DFT results

Formula; Case; Method; Remark; Result
free-standing (011) slab of monoclinic (P21/c) Hf0.5Zr0.5O2 with 8 cation layers; layered Hf/Zr ordering, 1 adsorbed NH3 per face, 38 Å² surface cell; r2SCAN+rVV10; "not checked against measurements; sensitive to the arrangement of H; the k-mesh can miss a band edge"; "electron affinity from the bulk band edge for the surface with the higher vacuum level 1.89 eV; E_vac − E_CBM(bulk) at the face with the lower vacuum level 1.86 eV"
self-supporting (010)-cut sheet of orthorhombic HfO2 (polar space group Pmn2_1, No. 31) made up of 6 layers of cations; orientation given for a 3.4 × 5.1 × 3.8 Å bulk cell, each surface carrying 2 adsorbed H2O per 26 Å²; r2SCAN+rVV10; "not checked against measurements; sensitive to the arrangement of H; the k-mesh can miss a band edge"; E_ea relative to the bulk conduction-band edge (mean of both sides) 1.67 eV
(0001)-cut slab of B4 (wurtzite, P63mc) GaN with 6 cationic layers and vacuum on both sides; adsorption of OH⁻ at the positive polar face and H⁺ at the opposite face, each at an areal density of 3 per 35 Å², 2×2 cell; r2SCAN+rVV10; "not checked against measurements; sensitive to the arrangement of H; the k-mesh can miss a band edge"; electron affinity (EA) based on the bulk conduction band edge, on the face with positive polarisation charge 2.85 eV
a free-standing (100) film of 8 cation layers cut from tetragonal (P42/nmc) ZrO2; indexed on a 3.6 × 3.6 × 5.2 Å cell, with 3 × (O added as a peroxide) on each face per 37 Å² cell; r2SCAN+rVV10; "not checked against measurements; it may have no barrier to the lower form; only metastable; the k-mesh can miss a band edge"; "electron affinity from the bulk band edge for the surface with the higher vacuum level 4.36 eV; E_vac − E_CBM(bulk) at the face with the lower vacuum level 3.96 eV"
4-cation-layer rutile (P42/mnm) GeO2(110) slab in vacuum; p(2×1), 1 × (3 O → 2 N) per face per 36 Å² cell; one-shot HSE06 on r2SCAN+rVV10 orbitals and geometries; "not checked against measurements; the k-mesh can miss a band edge"; E_ea relative to the bulk conduction-band edge (mean of both sides) 5.38 eV
unsupported (0001)-oriented slab of 4 cation layers from the P-3m1 hexagonal polymorph of La2O3; 2×2 slab supercell, top and bottom each binding 1 NH3 per 53 Å² cell, (hkl) in the 3.9 × 3.9 × 6.1 Å setting; r2SCAN+rVV10; "not checked against measurements; sensitive to the arrangement of H; the k-mesh can miss a band edge"; E_ea relative to the bulk conduction-band edge (mean of both sides) 0.32 eV
anatase TiO2 (101) (bulk I41/amd, free-standing slab, 6 cation layers); 2×1, no adsorbates, 2 Nd_Ti + 1 V_O / 39 Å², dopants in the outermost cation layer; one-shot HSE06 on r2SCAN+rVV10 orbitals and geometries; "not checked against measurements; one-shot gaps come out too wide in this compound; the k-mesh can miss a band edge; 4f levels left out"; "EA (surface nearest the dopants) 2.44 eV; electron affinity of the far surface 4.20 eV; calculated E_g (counting any surface states) 4.19 eV"